Computed values

PBEsol gives shirokshinite (KNaMg2Si4O10F2) (uniaxial strain ∥ [100]: -4.5%) (remark: without LO-TO splitting) a top zone-centre optical mode of 1128 cm⁻¹.